DFT results

Calculations on a C atom (bonded to 3 H and Si; one of 3 alike) of intact adsorbed SiHMe3 on hydroxylated (-111) surface of monoclinic ZrO2 with 4.5 bridging OH groups per nm² (surface concentration Γ = 0.75 nm⁻²) with r2SCAN+rVV10 yield a bonded C–H distance of 1.09 angstrom, a bonded C–Si distance of 1.86 angstrom and a perpendicular height above the outermost heavy atom of the adsorbate-free substrate of 2.9 angstrom.

With r2SCAN+rVV10, we obtain for a C atom (bonded to 3 H and C; one of 6 alike) of intact adsorbed 2,2,6,6-tetramethyl-3,5-heptanedione (enol) on OH-terminated m-HfO2(-111) (terminal OH: 2.3 nm⁻², bridging OH: 2.3 nm⁻²) (surface concentration Γ = 0.57 nm⁻²) (remark: at best metastable, as a reacted form is lower) a bonded C–H distance of 1.09 angstrom, a bonded C–C distance of 1.54 angstrom and a perpendicular height above the outermost heavy atom of the adsorbate-free substrate of 2.1 angstrom.

With r2SCAN+rVV10, we obtain for a C atom (bonded to 3 H and Si; one of 3 alike) of intact adsorbed SiMe3Cl on bare amorphous Al2O3 (coverage 0.90 per nm²) (remark: one small patch, and a learned potential made the glass; at best metastable, as a reacted form is lower) a bonded C–H distance of 1.09 angstrom, a bonded C–Si distance of 1.85 angstrom and a perpendicular height above the outermost heavy atom of the adsorbate-free substrate of 2.8 angstrom.